DFT results

According to LDA, BaGePRh2 in No. 107 (remark: doubtful: it includes the strain energy of another functional's geometry) has a formation energy of -0.92 eV/atom.

At the LDA level, HgSiO3 in R-3c (remark: doubtful: it includes the strain energy of another functional's geometry) shows a formation energy of -1.84 eV/atom.

At the LDA level, MoReSe8TaW in No. 25 (remark: doubtful: it includes the strain energy of another functional's geometry) shows a formation energy of -0.59 eV/atom.

According to MACE-MPA-0 (machine-learned potential), Mo2ReS9TeW2 in No. 8 (remark: doubtful: it includes the strain energy of another functional's geometry) has a formation energy of -0.67 eV/atom.

At the r²SCAN level, Ag4Au2InSn3 in No. 38 shows a formation energy of 0.05 eV/atom.

According to rev-vdW-DF2, Bi4OSTe4 in No. 10 has a formation energy of -0.37 eV/atom.

At the PBEsol level, ordered Ta0.75Nb0.25W2 in No. 8 shows a formation energy of -0.10 eV/atom.

At the MACE-MPA-0+D3(BJ) (machine-learned potential) level, BeHgS2 in No. 122 shows a formation energy of -0.65 eV/atom.

According to PBEsol, Fe4PdPt in No. 216 has a formation energy of -0.04 eV/atom.

At the r²SCAN level, YNbAsO in P4/nmm shows a formation energy of -2.13 eV/atom.

At the r²SCAN level, ordered In0.6Al0.4Sb in No. 160 shows a formation energy of -0.24 eV/atom.

At the PET-OMat-S (machine-learned potential) level, Nb3Ta10 in No. 2 shows a formation energy of 0.00 eV/atom.